| crystal | symmetry | functional | result |
|---|---|---|---|
| Sc$_{2}$InAlN$_{4}$ | P3m1, #156 | MGGAC | computed band gap E$_{g}$ 2.34 eV |
| hexagonal Na3P | P63/mmc | DFT (PBEsol) | hole effective mass (harmonic mean over directions) 0.227 m_0; Hill shear modulus 15.32 GPa; E$_{VRH}$ 38.41 GPa; elastic stiffness c11 51.24 GPa; elastic stiffness c12 20.95 GPa |